Computed values

* Pb2Cd2SSe3 [Cm], at 3 GPa: BEEF-vdW calculated smallest direct gap 0.956 eV
* C8H6BrN3O2 [P-1], +2.4% biaxial strain in (001), no Poisson relaxation: DD-r2SCANH calculated smallest direct gap 5.683 eV
* Cl2 Ga1 I2 Y1 [P-1], +2% biaxial strain in (001), no Poisson relaxation: HSE calculated smallest direct gap 2.665 eV, hole mass (harmonic mean over directions) 0.780 m_e
* C2H3P [Cmc21]: r2SCAN+D3(BJ) calculated smallest direct gap 3.627 eV